Calculated properties

ZrRuIrGa [F-43m] by GW (G0W0 from HSE06) → calculated band-gap energy 0.08 eV
Tl₅Hg₂I₄Br₅ [I4/mcm, tetragonal] by r2SCAN+rVV10 → electric field gradient Vzz at Hg 20.1 ×10²¹ V/m², EFG asymmetry parameter η at the Hg site 0.61, Hg quadrupolar coupling constant CQ (absolute value) 188 MHz, max. NQR freq. (Hg) 99.5 MHz
IrI₄ [C2/m, monoclinic] by r2SCAN+rVV10 → electric field gradient Vzz at Ir 4.24 ×10²¹ V/m², EFG asymmetry parameter η at the Ir site 0.53, Ir quadrupolar coupling constant CQ (absolute value) 83.7 MHz, max. NQR freq. (Ir) 43.7 MHz
Mg₂Zn₃SeS₄ [I4̄m2, tetragonal] by DFT (r2SCAN) → maximum phonon gap width Δω_max 9 cm^-1
Ba₂Si₃O₈ [P2₁/c, monoclinic], vanadium-for-silicon substitution, Wyckoff position 4e (0.15, 0.18, 0.39), at the chemical potential limit most favorable to the defect by r2SCAN with HSE06 band edges → E_f(q = +1, EF = E_VBM) -2.48 eV, E_f(q = 0, EF = E_VBM) 0.83 eV, E_f(q = -1, EF = E_VBM) 5.68 eV, E_f(q = -2, EF = E_VBM) 12.25 eV
ordered Hf₀.₅Zr₀.₅O₂ [Cmmm, orthorhombic], carbon-for-zirconium substitution (C_Zr), in the growth regime where the defect forms most readily by r2SCAN with HSE06 band edges → defect formation energy with EF halfway between the VBM and CBM 2.51 eV
RbCu2VS4 [Ama2], Mn on Cu's site, site 4b at 0.25 0.4 0.25, in the growth that favours it most by r2SCAN with HSE06 band edges → E_f(q = +1, EF = E_VBM) -0.10 eV, E_f(q = 0, EF = E_VBM) 0.66 eV
4H-Ge, holes in the valence band by HSE06 with spin–orbit coupling → thermopower at 300 K for a doping level of 1e+18 cm⁻³ 354 μV/K, thermopower at 300 K for a doping level of 1e+19 cm⁻³ 190 μV/K, thermopower at 300 K for a doping level of 1e+20 cm⁻³ 66 μV/K
Ba2Ag [Pnma] by DFT (r2SCAN) → Ba 5d PDOS at EF (states/eV/Ba atom) 0.91, Ag 4d PDOS at EF (states/eV/Ag atom) 0.021
Cs₂HgZn₂Cl₆ [P1̄, triclinic] by r2SCAN+rVV10 → electric field gradient Vzz at Hg -5.26 ×10²¹ V/m², EFG asymmetry parameter η at the Hg site 0.07
PdSe₂(001) [Pbca]/LaYO₃(100) [Pnma] junction by r2SCAN+rVV10 with HSE06 band edges (remark: this method missed its lab check) → conduction band step from LaYO₃ to PdSe₂ -3.63 eV
orthoenstatite-type MgGeO₃, magnesium-on-germanium antisite (Mg_Ge), 8c site at fractional coordinates (0.19, 0.03, 0.84), growth optimized for forming this defect by r2SCAN with HSE06 band edges → defect formation energy with EF halfway between the VBM and CBM 3.44 eV
Zn5Se4S [P3m1], electrons by r2SCAN with spin–orbit coupling → max. power factor/τ (T = 300 K) 1.5 ×10¹⁰ W/(m K² s), max. power factor/τ (T = 600 K) 3.5 ×10¹⁰ W/(m K² s), max. power factor/τ (T = 900 K) 5.9 ×10¹⁰ W/(m K² s)
CrNi₄Zn₃ [P4/mmm, tetragonal] by r2SCAN with spin–orbit coupling → magnetocrystalline anisotropy K 0.20 MJ/m³, magnetic anisotropy energy (MAE) 0.11 meV per magnetic atom
Ba3PtIn3 [C2/m] by DFT (r2SCAN) → electric field gradient Vzz at Pt -22.1 ×10²¹ V/m², EFG asymmetry parameter η at the Pt site 0.25
tavorite Fe(SO₄)F [C2/c, monoclinic], at 300 kelvin by r2SCAN+U → κL,a 6.9 W/(m·K), κ_lat (b axis) 2.5 W/(m·K), lattice part of the thermal conductivity along c 6.0 W/(m·K)
monolayer Bi₂Se₃/Tl(101̄0) by r2SCAN+rVV10 with HSE06 band edges (remark: this method failed a lab check: a barrier's change between two contacts, against spectra) → electron injection barrier -0.992 eV
MgAg₃Au₂ [Cmmm, orthorhombic], Mössbauer hyperfine parameters of 197Au by DFT (r2SCAN) → Au Mössbauer ΔEQ -0.49 mm/s, electric field gradient Vzz at Au -4.43 ×10²¹ V/m², EFG asymmetry parameter η at the Au site 0.49
CsHgPO₄ [Pnma, orthorhombic] by DFT (r2SCAN) → electric field gradient Vzz at Hg -43.3 ×10²¹ V/m², EFG asymmetry parameter η at the Hg site 0.08
NaV2O5 [Pmmn] by r2SCAN0 → formation energy from the elements -2.60 eV atom⁻¹
K₆Si₂O₇ [P2₁/c, monoclinic], carbon-for-oxygen substitution (C_O), at (0, 0, 0) on Wyckoff site 2a, growth optimized to form this defect by r2SCAN with HSE06 band edges → E_f(q = +1, EF = E_VBM) 1.44 eV
AgCrZrS₄ [Cm, monoclinic] by r2SCAN with spin–orbit coupling → m_orb(Cr) for M ∥ a -0.020 μB, orbital moment μL of Cr for b-axis magnetisation -0.018 μB
Ba6IrTe2I3 [C2/m] by r2SCAN+rVV10 → minimum barium–iridium bond distance d_min 3.02 Å, minimum barium–tellurium bond distance d_min 3.46 Å, minimum barium–iodine bond distance d_min 3.56 Å
SrPd₃O₄ [Pm3̄n, cubic], holes in the valence band by HSE06 with spin–orbit coupling → thermopower at 300 K for a doping level of 1e+18 cm⁻³ 444 μV/K, thermopower at 300 K for a doping level of 1e+19 cm⁻³ 321 μV/K, thermopower at 300 K for a doping level of 1e+20 cm⁻³ 174 μV/K, thermopower at 300 K for a doping level of 1e+21 cm⁻³ 109 μV/K
FePd₄In [C2/m, monoclinic] by r2SCAN with spin–orbit coupling → orbital moment μL of Fe for b-axis magnetisation 0.064 μB, Fe orbital moment for magnetization along [1 0 −0.19] 0.065 μB
FrSc(SeO4)2 [P-3], Mg on Sc's site, in equilibrium with the phases into which the crystal would decompose by r2SCAN with HSE06 band edges (remark: further charges may be stable) → defect formation energy with EF halfway between the VBM and CBM 0.07 eV
In₂(CN₂)₃ [R3̄c, rhombohedral], at 300 kelvin by DFT (r2SCAN) → phonon thermal conductivity 7.1 W/(m·K), phonon thermal conductivity of the isotopically pure crystal 7.1 W/(m·K), lattice thermal conductivity at a crystallite size of 100 nm 4.4 W/(m·K), lattice contribution to the thermal diffusivity 3.7 mm²/s, heat-capacity-weighted mean anharmonic linewidth relative to frequency (%) 2.0
LaNi4Ag [P-6m2] by r2SCAN with spin–orbit coupling → magnetocrystalline anisotropy K -0.16 MJ/m³, magnetic anisotropy energy (MAE) -0.023 meV per magnetic atom
tetragonal perovskite BaTiO₃, phosphorus-for-oxygen substitution (P_O), 1b position, fractional coordinates 0.5, 0.5, 0.04, optimal growth conditions for forming the defect by r2SCAN with HSE06 band edges (remark: further charges may be stable; By its imaginary polar vibration the perfect crystal would distort at 0 K, and these numbers are for the undistorted form) → E_f(q = +3, EF = E_VBM) -3.76 eV, E_f(q = +1, EF = E_VBM) 1.58 eV, E_f(q = 0, EF = E_VBM) 4.17 eV, E_f(q = -1, EF = E_VBM) 6.43 eV
Ti₂AlC [R3̄m, rhombohedral], neutral titanium vacancy (V_Ti), Ti-rich limit by DFT (r2SCAN) (remark: ends as Al on Ti's site beside a vacancy of Al) → defect formation energy 3.76 eV
AgBiF4 [P4/mmm], S on F's site by hybrid DFT (HSE06) → (0/1+) defect level above the top of the valence band 1.04 eV
Sc₄Rh₂Au [R3̄m, rhombohedral] by DFT (r2SCAN) → electric field gradient Vzz at Au -1.40 ×10²¹ V/m², EFG asymmetry parameter η at the Au site 0.00, Au quadrupolar coupling constant CQ (absolute value) 18.5 MHz, max. NQR freq. (Au) 9.25 MHz